| Compound | Symmetry | Case | Method | Remark | Result | experimental value |
|---|---|---|---|---|---|---|
| L10 PdPt | P4/mmm | - | revPBE | - | lowest optical-branch frequency at the BZ center (negative for an imaginary mode) 141.6 cm-1 | - |
| SnWO5 | Pm | - | PET-OMAD-S+D3(BJ) (machine-learned potential) | - | lowest optical-branch frequency at the BZ center (negative for an imaginary mode) -90.19 cm-1 | - |
| Ge | P4_32_12 | -1.2% uniaxial strain along [110] | CHGNet 0.3.0 (machine-learned potential) | doubtful: it relaxed to a cell whose proportions differ from the given one's by over 8% | lowest optical-branch frequency at the BZ center (negative for an imaginary mode) 19.03 cm-1 | - |
| ScTaO4 | P-1 | - | DFT (PBEsol) | - | lowest optical-branch frequency at the BZ center (negative for an imaginary mode) 126.7 cm-1; relative permittivity εr (electronic contribution, averaged over directions) 5.473; zero-frequency electronic refractive index (directional average) 2.339 | - |
| ZrSn3S8 | R-3m | -0.75% biaxial strain in the (0001) plane | PET-OMat-S+D3(BJ) (machine-learned potential) | - | lowest optical-branch frequency at the BZ center (negative for an imaginary mode) 14.97 cm-1 | - |
| TaSbO5 | Pmma | - | PET-MAD-S 1.6 (machine-learned potential) | - | lowest optical-branch frequency at the BZ center (negative for an imaginary mode) -67.82 cm-1 | - |
| rock-salt SiC | - | +3.6% uniaxial strain along [111], other dimensions held | GFN1-xTB (tight binding) | - | lowest optical-branch frequency at the BZ center (negative for an imaginary mode) 192.8 cm-1 | - |
| GaAlNP | P3m1 | -3% biaxial strain in the (0001) plane, other dimensions held | DFT-LDA | - | lowest optical-branch frequency at the BZ center (negative for an imaginary mode) 58.83 cm-1 | - |
| PbSnO3 | P4mm | on the lattice of PbTiO3 | DFT-LDA | - | lowest optical-branch frequency at the BZ center (negative for an imaginary mode) 41.68 cm-1; relative permittivity εr (electronic contribution, averaged over directions) 5.836; zero-frequency electronic refractive index (directional average) 2.416; birefringence (ne − no) -0.069 | - |
| rock-salt InTe | - | -0.5% biaxial strain in the (001) plane | SevenNet-0 (machine-learned potential) | - | lowest optical-branch frequency at the BZ center (negative for an imaginary mode) 47.12 cm-1 | - |
| HfNF | F-43m | - | DFT-LDA | - | lowest optical-branch frequency at the BZ center (negative for an imaginary mode) 269.7 cm-1; relative permittivity εr (electronic contribution, averaged over directions) 6.101 | - |
| zinc-blende InP | - | +2% biaxial strain in the (001) plane | PBE+D3(BJ) | - | lowest optical-branch frequency at the BZ center (negative for an imaginary mode) 288.0 cm-1 | - |
| B3 AlAs | - | -3% biaxial strain in the (001) plane | DFT (PBE) | - | lowest optical-branch frequency at the BZ center (negative for an imaginary mode) 355.8 cm-1; relative permittivity εr (electronic contribution, averaged over directions) 9.416 | unstrained AlAs (sphalerite, F-43m): electronic permittivity 8.16 (extrapolated to high frequency) |
| AlB2P2As | I-4m2 | - | DFT (PBEsol) | - | lowest optical-branch frequency at the BZ center (negative for an imaginary mode) 142.1 cm-1 | - |
| ordered Si0.5Ge0.5 | P6_3mc | -1.5% biaxial strain in the (0001) plane | PET-OMat-S (machine-learned potential) | - | lowest optical-branch frequency at the BZ center (negative for an imaginary mode) 54.72 cm-1 | - |
| ordered Ge0.5Sn0.5O2 | P6_3mc | - | r2SCAN meta-GGA | - | lowest optical-branch frequency at the BZ center (negative for an imaginary mode) -134.8 cm-1; relative permittivity εr (electronic contribution, averaged over directions) 2.323; zero-frequency electronic refractive index (directional average) 1.524; birefringence (ne − no) 0.000 | - |